DFT results

HSE06-D3//r²SCAN+rVV10 run on NO on the siloxane-terminated α-quartz SiO2(0001) surface, coverage 0.70 per nm², intact (remark: not checked against measurements) finished: adsorption energy (negative if bound) = -0.13 eV
rev-vdW-DF2 run on Mo(NMe2)4 adsorbed on bare W(110), coverage 0.88 per nm², intact (remark: the same calculation in r2SCAN+rVV10 missed its lab check; partly dissociated, with a bond stretched by over 18%; at best metastable, as a reacted form is lower in r2SCAN+rVV10) finished: adsorption energy (negative if bound) = -4.34 eV
r²SCAN+rVV10 run on NMe3 adsorbed on TiN(111), with a full layer of NH in the places of the next N, coverage 1.08 per nm², intact (remark: not checked against measurements; an idealized termination) finished: adsorption energy (negative if bound) = -0.44 eV
RPBE-D3//r²SCAN+rVV10 run on NH3 adsorption complex on OH-covered amorphous HfO2, with 6.7 OH groups/nm², coverage 0.84 per nm², intact (remark: not checked against measurements; one small patch, and a learned potential made the glass) finished: adsorption energy (negative if bound) = -0.90 eV
rev-vdW-DF2 run on SiCl3N(C(CH3)(NCH(CH3)2))(CH(CH3)2) adsorbed on Ni/Si-terminated NiSi(111) (remark: this method missed its lab check; a lower, chelated state may have been missed) finished: adsorption energy (negative if bound) = -1.03 eV, formation energy (against CH4(g), NH3(g), SiH4(g), HCl(g) and H2(g)) = 2.69 eV
HSE06-D3//r²SCAN+rVV10 run on OH adsorbed on amorphous Al2O3 with 7.2 OH per nm², coverage 0.90 per nm², intact (remark: not checked against measurements; one small patch, and a learned potential made the glass; the surface is metastable, as it has a lower form; at best metastable, as a reacted form is lower in r2SCAN+rVV10) finished: adsorption energy (negative if bound) = -0.78 eV
r²SCAN+rVV10//rev-vdW-DF2 run on H2O(ads) on O-precovered Ru(0001) with an O areal density of 7.9 × 10^14 cm⁻², 1.02 nm² cell (remark: the same calculation in rev-vdW-DF2 missed its lab check on clean surfaces) finished: adsorption energy (negative if bound) = -0.94 eV, change in adsorption energy from the clean surface (positive if weaker) = -0.20 eV
r²SCAN+rVV10//rev-vdW-DF2 run on Ir(CH2CHCH2)3 on Al/Ir-terminated IrAl(110) with 2.8 preadsorbed CH2CHCH2 per nm², 1.79 nm² cell (remark: the same calculation in rev-vdW-DF2 missed its lab check on clean surfaces) finished: adsorption energy (negative if bound) = -0.72 eV
ωB97M-V//r²SCAN+rVV10 run on SiCl4 adsorbed on bare GaN(10-10), coverage 1.01 per nm², intact (remark: not checked against measurements; at best metastable, as a reacted form is lower in r2SCAN+rVV10) finished: adsorption energy (negative if bound) = -0.71 eV
r²SCAN+rVV10 run on NF3 on hydroxylated monoclinic ZrO2(-111) with 4.5 bridging OH per nm², coverage 0.75 per nm², intact (remark: not checked against measurements; at best metastable, as a reacted form is lower in r2SCAN+rVV10) finished: adsorption energy (negative if bound) = -0.46 eV
RPBE run on NH3 adsorbed on bare Cu(110), coverage 0.93 per nm², intact (remark: the same calculation in r2SCAN+rVV10 missed its lab check) finished: adsorption energy (negative if bound) = -0.49 eV
RPBE-D3//r²SCAN+rVV10 run on SiMeCl3 adsorbed on a free monolayer of MoS2, coverage 0.72 per nm², intact (remark: not checked against measurements) finished: adsorption energy (negative if bound) = -0.43 eV
RPBE-D3//r²SCAN+rVV10 run on HfCl4 adsorbed on Ge(100)-(2×1), with one Cl on each dimer atom, coverage 0.78 per nm², intact (remark: not checked against measurements) finished: adsorption energy (negative if bound) = -0.03 eV
rev-vdW-DF2//r²SCAN+rVV10 run on hexafluorobutadiene adsorbed on amorphous Si3N4 with 4.3 NH2 and 4.3 NH per nm², coverage 0.86 per nm², intact (remark: not checked against measurements; one small patch, and a learned potential made the glass; the surface is metastable, as it has a lower form; at best metastable, as a reacted form is lower in r2SCAN+rVV10) finished: adsorption energy (negative if bound) = -0.44 eV
ωB97M-V//r²SCAN+rVV10 run on N2O adsorbed on hydroxylated β-Ga2O3(010), with 5.8 terminal OH and 5.8 bridging OH per nm², coverage 0.73 per nm², intact (remark: not checked against measurements) finished: adsorption energy (negative if bound) = -0.41 eV
rev-vdW-DF2 run on SiClI3 adsorbed on Si-terminated HfSi(210) (axes b < c < a) (remark: this method missed its lab check; an adsorbate has partly split; a pose with a barely broken bond is lower; some starts fell apart, so it may be short-lived) finished: adsorption energy (negative if bound) = -3.07 eV, formation energy (against HCl(g), SiH4(g), HI(g) and H2(g)) = -5.83 eV
r²SCAN+rVV10//rev-vdW-DF2 run on CH2CHCHCH2 adsorbed on the Si-terminated (112) surface of tetragonal MoSi2 (remark: the same calculation in rev-vdW-DF2 missed its lab check) finished: adsorption energy (negative if bound) = -2.48 eV, formation energy (against CH4(g) and H2(g)) = 2.87 eV
rev-vdW-DF2 run on MoO2Cl2(ads) on H-precovered Mo(110) with an H areal density of 10.7 × 10^14 cm⁻², 1.12 nm² cell (remark: this method missed its lab check on clean surfaces; the layer rearranges into a higher form than its reference, and a lower one may exist; it may split as it lands) finished: adsorption energy (negative if bound) = -3.94 eV, change in adsorption energy from the clean surface (positive if weaker) = 1.05 eV
optB88-vdW//rev-vdW-DF2 run on PH3 on Co/Si-terminated CoSi2(110) (remark: the same calculation in rev-vdW-DF2 missed its lab check) finished: adsorption energy (negative if bound) = -1.38 eV
rev-vdW-DF2//r²SCAN+rVV10 run on Hf(NMe2)4 adsorbed on bare rutile SnO2(110), coverage 0.78 per nm², intact (remark: not checked against measurements; the gap nearly closes, so it's sensitive to the cell and method; depends on the slab's thickness) finished: adsorption energy (negative if bound) = -3.79 eV
rev-vdW-DF2//r²SCAN+rVV10 run on octafluorocyclobutane adsorbed on bare bixbyite In2O3(111), coverage 0.56 per nm², intact (remark: not checked against measurements) finished: adsorption energy (negative if bound) = -0.37 eV
rev-vdW-DF2 run on MeCHO adsorbed on bare RuO2(110), coverage 0.85 per nm², intact (remark: the same calculation in r2SCAN+rVV10 missed its lab check) finished: adsorption energy (negative if bound) = -1.55 eV
r²SCAN+rVV10//rev-vdW-DF2 run on RhI3 adsorbed on the Rh(111) surface (remark: the same calculation in rev-vdW-DF2 missed its lab check; the slab's lower magnetic state isn't used) finished: adsorption energy (negative if bound) = -7.36 eV, formation energy (against Rh(s), HI(g) and H2(g)) = -6.23 eV
RPBE-D3//r²SCAN+rVV10 run on HfCl4/H/Si0.5Ge0.5(100)-(2×1) with 1 ML H, i.e. one H per surface dimer atom, coverage 0.82 per nm², intact (remark: not checked against measurements; one random arrangement of the alloy) finished: adsorption energy (negative if bound) = -0.48 eV
vdW-DF2 run on clean c-TaN(100) substrate, distorted, after BF3 adsorption, coverage 0.65 per nm², intact (remark: the same calculation in r2SCAN+rVV10 missed its lab check; the clean slab has a lower form in this method; the thin slab distorts; the surface is metastable, as it has a lower form) finished: adsorption energy (negative if bound) = -1.56 eV
rev-vdW-DF2//r²SCAN+rVV10 run on Si2H6 adsorbed on hydroxylated wurtzite ZnO(10-10), with 3.0 terminal OH, 3.0 bridging OH and 3.0 H2O per nm², coverage 0.75 per nm², intact (remark: not checked against measurements) finished: adsorption energy (negative if bound) = -0.37 eV
rev-vdW-DF2//r²SCAN+rVV10 run on MoOCl4 on dimer-reconstructed diamond(100) (2×1) with a single H on each dimer atom, coverage 0.99 per nm², intact (remark: not checked against measurements; the gap nearly closes, so it's sensitive to the cell and method) finished: adsorption energy (negative if bound) = -0.77 eV
RPBE-D3//r²SCAN+rVV10 run on B2H6 adsorbed on 4H-SiC(0001), with one OH on each top Si atom, coverage 1.02 per nm², intact (remark: not checked against measurements; an idealized termination) finished: adsorption energy (negative if bound) = -0.26 eV
rev-vdW-DF2 run on SiCl2I2 on MnP-type RhSi(011), Si-terminated, in the b < a < c axis setting (remark: this method missed its lab check) finished: adsorption energy (negative if bound) = -0.88 eV, formation energy (against HCl(g), SiH4(g), HI(g) and H2(g)) = -3.75 eV
RPBE-D3//r²SCAN+rVV10 run on F2 adsorbed on hydroxylated anatase TiO2(001), with 4.7 terminal OH per nm², coverage 0.78 per nm², intact (remark: not checked against measurements; the real surface's reconstruction is left out; at best metastable, as a reacted form is lower in r2SCAN+rVV10) finished: adsorption energy (negative if bound) = -0.20 eV
RPBE//rev-vdW-DF2 run on CHCF adsorbed on the Ir(111) surface (remark: the same calculation in rev-vdW-DF2 missed its lab check) finished: adsorption energy (negative if bound) = -2.94 eV, formation energy (against CH4(g), HF(g) and H2(g)) = 3.10 eV
HSE06-D3//r²SCAN+rVV10 run on TMA adsorbed on H-terminated Si(111) with one H per outermost Si atom, coverage 0.87 per nm², intact (remark: not checked against measurements; counts from the monomer, though the vapour can be largely dimers) finished: adsorption energy (negative if bound) = -0.55 eV